Computed values

crystal, case, functional, remark, activation barrier from reactants adsorbed at infinite separation [eV]
reaction TaCl* + H* → Ta* + HCl* on N-terminated ε-TaN(10-11), -, RPBE//rev-vdW-DF2, "freeing the products takes more than this barrier; only an estimate, as no saddle converged; a reactant or product has no intact minimum", 3.53
reaction Ir(MeCp)(cod)* + H* → Ir(cod)* + MeCpH* on Ir(111), "MeCpH: 1-methylcyclopentadiene, cod: 1,5-cyclooctadiene", optB88-vdW//rev-vdW-DF2, "the same calculation in rev-vdW-DF2 missed its lab check; the saddle is only one stage's, and another may be higher; DFT didn't follow the whole path", 0.86
the reaction cyclo[C(CHC)CCHCHCH]* + O* → cyclo[C(CHC)CCCHCH]* + OH* on Ru(0001), -, RPBE//rev-vdW-DF2, -, 1.68
CH3CH(CH2)CH3 transfer from Al(CH3CH(CH2)CH3)3Cl* to ScCl2* forming Al(CH3CH(CH2)CH3)2Cl* and Sc(CH3CH(CH2)CH3)Cl2* on Al/Sc-terminated Al3Sc(111), -, rev-vdW-DF2, "this method missed its lab check; the saddle is only one stage's, and another may be higher; DFT didn't follow the whole path", 0.36
reaction TiI4* + SiCl3* → TiI3* + SiCl3I* on Si-terminated TiSi(210) (axes b < c < a), -, RPBE//rev-vdW-DF2, "close to its periodic image, so may depend on the cell's size; a lower path, on which other bonds change too, may exist; a much lower path may exist", 2.15
Pt(CH2CHCH2)2* + H* → Pt(CH2CHCH2)* + CH3CHCH2* on the Si-terminated PtSi(011) surface (b < a < c), -, RPBE//rev-vdW-DF2, "the saddle is only one stage's, and another may be higher; DFT didn't follow the whole path", 1.94
CHCHCCHC* + O* -> CCHCCHC* + OH* on Ni (111), -, rev-vdW-DF2, this method missed its lab check, 1.55
step Al(CH3)* + H* ⟶ CH4* + Al* on the mixed Al/Ni-terminated NiAl(110) slab, -, optB88-vdW//rev-vdW-DF2, the same calculation in rev-vdW-DF2 missed its lab check, 1.87
step MoH* + H* ⟶ H2* + Mo* on the Mo(111) slab, -, RPBE//rev-vdW-DF2, "a lower minimum lies just before the saddle; only an estimate, as no saddle converged; the top lies below the separated reactants or products", 0.97
reaction of adsorbed AlCl with adsorbed H to form adsorbed Al and adsorbed HCl on Cu(111), -, RPBE//rev-vdW-DF2, "only an estimate, as no saddle converged; the top lies below the separated reactants or products", 2.02
reaction Co(acac)3* + H* → Co(acac)2* + Hacac* on Co/Si-terminated CoSi(100), "Hacac: acetylacetone (enol), acac: acetylacetonate", rev-vdW-DF2, "this method missed its lab check; the saddle is only one stage's, and another may be higher; DFT didn't follow the whole path", 0.96
(CH3)3CNH2* + O* -> CH3C(CH2)(CH3)NH2* + OH* on W (110), -, r²SCAN+rVV10//rev-vdW-DF2, the same calculation in rev-vdW-DF2 missed its lab check, 1.48
the reaction Al(C2H5)2* + TaCl5* → Al(C2H5)2Cl* + TaCl4* on Al-terminated Al3Ta(110), -, optB88-vdW//rev-vdW-DF2, the same calculation in rev-vdW-DF2 missed its lab check, 0.00
the reaction cyclo[CCH2CH2CHCHCHCH2CH]* + O* → cyclo[CCCH2CH2CHCHCHCH2]* + OH* on Rh(211), -, optB88-vdW//rev-vdW-DF2, the same calculation in rev-vdW-DF2 missed its lab check, 0.97
the reaction AlH(CH3)2I* + Cu* → AlH(CH3)I* + Cu(CH3)* on Al-terminated θ-CuAl2(001), -, r²SCAN+rVV10//rev-vdW-DF2, "the same calculation in rev-vdW-DF2 missed its lab check; the surface itself rearranges; the saddle is only one stage's, and another may be higher; DFT didn't follow the whole path", 0.65
reaction NiCl2* + SiCl3* → NiCl* + SiCl4* on Ni-terminated δ-Ni2Si(100) (axes b < a < c), -, r²SCAN+rVV10//rev-vdW-DF2, the same calculation in rev-vdW-DF2 missed its lab check; further bonds break past the saddle, 1.39
the reaction Al(C2H5)3F* + RuF4* → Al(C2H5)2F* + Ru(C2H5)F4* on Al-terminated RuAl(100), -, optB88-vdW//rev-vdW-DF2, "the same calculation in rev-vdW-DF2 missed its lab check; the barrier may be too low, as DFT didn't follow the whole path", 1.21
the reaction Co(CH3)Cl* + H* → CoCl* + CH4* on Al/Co-terminated CoAl(110), -, RPBE//rev-vdW-DF2, "the saddle is only one stage's, and another may be higher; DFT didn't follow the whole path", 0.40
the reaction Ti(N(CH3)2)3(Cp)* + H* → Ti(N(CH3)2)3* + CpH* on Al-terminated γ-TiAl(110), -, r²SCAN+rVV10//rev-vdW-DF2, "the same calculation in rev-vdW-DF2 missed its lab check; the energy of spin polarization is rev-vdW-DF2's; the program warned about an electronic state; only an estimate, as no saddle converged; the slab's lower magnetic state isn't used", 1.89
surface reaction MoI4* + SiI3* ⟶ MoI3* + SiI4* on the Si-terminated Mo3Si(110) slab, -, r²SCAN+rVV10//rev-vdW-DF2, "the same calculation in rev-vdW-DF2 missed its lab check; close to its periodic image, so may depend on the cell's size", 0.87
Si3H8* + Cl* → SiH3SiH2SiH2* + HCl* on the Si-terminated (10-11) surface of hexagonal MoSi2, -, RPBE//rev-vdW-DF2, "a lower path, on which other bonds change too, may exist", 1.74
the reaction Ni(EtCp)2* + H* → Ni(EtCp)* + EtCpH* on Si-terminated NiSi2(111), EtCpH: 1-ethylcyclopentadiene, rev-vdW-DF2, "this method missed its lab check; the path may rise further; only an estimate, as no saddle converged", 1.18
surface reaction NH3_ads + O_ads → NH2_ads + OH_ads on Si-terminated C54-TiSi2(111), -, RPBE//rev-vdW-DF2, -, 0.62
elementary step MoO2(NH2)Cl* + H* → MoO2(NH2)* + HCl* on β-Mo2N(001) with mixed Mo/N termination, -, r²SCAN+rVV10//rev-vdW-DF2, "the same calculation in rev-vdW-DF2 missed its lab check; probably too high; only an estimate, as no saddle converged; the top lies below the separated reactants or products", 2.55